| compound | space group | system | method | result |
|---|---|---|---|---|
| Nb4CN2 | No. 139 | +0.75% biaxial strain in the (001) plane | r²SCAN | density of states within about 0.2 eV of the Fermi level 0.441 states/eV per atom; energy relative to the unstrained cell 2.593 meV/atom; mean in-plane stress, positive in tension 4.570 GPa |
| PbGeC2 | No. 115 | - | PBEsol | mean electron mass 0.07 m_e |